Computed values

According to DD-RSH-CAM, a substitutional Mn impurity at the W site in 2H-WSe$_{2}$ has a distance from the Mn atom to its nearest neighbour, Se (charge -2) of 2.60 Å and a displacement of the Mn atom from the lattice site (charge -2) of 0.07 Å.